Computed values

[r²SCAN+U] Sr2MnPdO6 in R-3m: electron DOS mass mde = 5.5 m_0, conduction band effective density of states Nc at 300 K = 3.2e+20 cm⁻³, splitting between the lowest CB and the next like-spin CB = 0.10 eV, hole effective mass mh* = 10 m_0, DOS effective mass m*_DOS (holes) = 8.3 m_0, Nv at 300 K = 6e+20 cm⁻³
[r²SCAN+U] Li2V6O15 in C2/m: net magnetization = 0.09 μB/atom